At the HSE06 ΔSCF on r²SCAN+rVV10 geometries level, a Si atom (bonded to H and 3 C) of intact adsorbed SiHMe3 on bare (0001)-oriented β-Si3N4 surface (adsorbed at an areal density of 0.67/nm²) (remark: its lab check passed, but had no case like this; the surface is metastable, as it has a lower form; at best metastable, as a reacted form is lower) shows a core-level Si 2p3/2 binding energy (from the vacuum level of the adsorbate-free surface, calibrated to one measured line) of 106.95 eV and a core-level Si 2p3/2 binding-energy shift (relative to the substrate's own line) of 0.14 eV.
According to r²SCAN ΔSCF on r²SCAN+rVV10 geometries, a Si atom (in Cl5Si2; bonded to 3 Cl and Si) of the adsorbed product of the step O-H* + Si2Cl6 → O-Si(SiCl3)Cl2* + HCl (SiCl3 = trichlorosilyl) on hydroxylated monoclinic HfO2(001), with 7.6 bridging OH per nm² (coverage 0.95 per nm²) (remark: its lab check passed, but had no case like this; the product may have lower forms) has a core-level Si 2p3/2 binding energy (from the vacuum level of the adsorbate-free surface, calibrated to one measured line) of 107.09 eV.
According to RPBE ΔSCF on r²SCAN+rVV10 geometries, a surface Si atom (bonded to 4 Ni and Si, and to B of the adsorbate; 0.1 Å below the adsorbate-free surface's top heavy atom) beside intact adsorbed BH3 on bare Pnma-NiSi(010) (shortest cell edge along b) (adsorbed at an areal density of 0.89/nm²) (remark: its lab check passed, but had no case like this; the thin slab distorts; the surface is metastable, as it has a lower form) has a core-level Si 2p3/2 binding energy (from the Fermi level, calibrated to one measured line) of 100.02 eV and a core-level Si 2p3/2 binding-energy shift (relative to the substrate's own line) of 0.34 eV.
According to r²SCAN ΔSCF on r²SCAN+rVV10 geometries, a surface Si atom (bonded to Si and Ge, and to 2 O of the adsorbate; 2.8 Å below the adsorbate-free surface's top heavy atom; one of 2 alike) beside reacted O3 (split into 3 × O (on Si)) on clean Si0.5Ge0.5(100)-p(2×2) with buckled dimers (adsorbed at an areal density of 0.82/nm²) (remark: one random arrangement of the alloy; other products may be lower) has a core-level Si 2p3/2 binding energy (from the vacuum level of the adsorbate-free surface, calibrated to one measured line) of 105.60 eV, a core-level Si 2p3/2 binding-energy shift (relative to the substrate's own line) of 1.39 eV, an initial-state part of the Si 2p3/2 shift (relative to the substrate's own line) of 0.66 eV and a final-state (screening) part of the Si 2p3/2 shift (relative to the substrate's own line) of 0.73 eV.
According to PBEsol ΔSCF on r²SCAN+rVV10 geometries, a surface Si atom (bonded to 3 O, and to Cl of the adsorbate; 0.6 Å below the adsorbate-free surface's top heavy atom) beside the adsorbed product of the step HfCl4 → HfCl3* + Cl* on clean (0001) surface of α-quartz SiO2, reconstructed into siloxane bridges (adsorbed at an areal density of 0.70/nm²) (remark: its lab check passed, but had no case like this; the product may have lower forms) has a core-level Si 2p3/2 binding energy (from the vacuum level of the adsorbate-free surface, calibrated to one measured line) of 108.74 eV and a core-level Si 2p3/2 binding-energy shift (relative to the substrate's own line) of 0.01 eV.
According to PBEsol ΔSCF on r²SCAN+rVV10 geometries, a surface Si atom (bonded to F and 3 Si, and to N of the adsorbate; 1.1 Å below the adsorbate-free surface's top heavy atom) beside intact adsorbed Sn(NMe2)4 on Si(100)-(2×1) with the dangling bond of every dimer atom saturated by one F (adsorbed at an areal density of 0.85/nm²) (remark: its lab check passed, but had no case like this; at best metastable, as a reacted form is lower) has a core-level Si 2p3/2 binding energy (from the vacuum level of the adsorbate-free surface, calibrated to one measured line) of 106.82 eV and a core-level Si 2p3/2 binding-energy shift (relative to the substrate's own line) of 1.19 eV.
According to r²SCAN ΔSCF on r²SCAN+rVV10 geometries, a Si atom (in H8NSi3; bonded to 2 H and N, and to 4 Cu of the surface) of reacted trisilylamine (split into H8NSi3 (on Cu) and H (on Cu)) on bare Cu(100) surface (adsorbed at an areal density of 0.99/nm²) (remark: its lab check passed, but had no case like this; other products may be lower) has a core-level Si 2p3/2 binding energy (from the Fermi level, calibrated to one measured line) of 100.40 eV.